Computed values

1. fluorite CdF₂ (Fm3̄m, cubic): B3LYP static dielectric constant 9.2 [measured: static permittivity 8.33 (300 K, at 0.1-10 MHz)]
2. zinc-blende GaP: r²SCAN+D3 static dielectric constant 11.2 [measured: static permittivity 11.1 (zincblende, 298 K)]
3. ErFeO3 (Pnma): r²SCAN+D3, with HSE06's ε∞ static dielectric constant 27.2
4. tetragonal TbPO₄: DFT (LDA) static dielectric constant 8.5 [measured: static permittivity 8.5 (ceramic, microwave frequency)]
5. CaC2-type BaO₂: DFT-PBE static dielectric constant 18.8 [measured: static permittivity 10.7 (298 K, at 2 MHz)]
6. Mg1 O6 Ta2 (P4₂/mnm, tetragonal): DFT-HSE06 static dielectric constant 30.6 [measured: static permittivity 30.3 (ceramic, at microwave frequency)]
7. tetragonal SrMoO₄: DFT (LDA) static dielectric constant 9.8 [measured: static permittivity 9.49 (ceramic, microwave frequency)]
8. 2H-MoSe₂: DFT-PBE static dielectric constant 11.3 [measured: static permittivity 17.8 (2H, in the basal plane, infrared reflectivity)]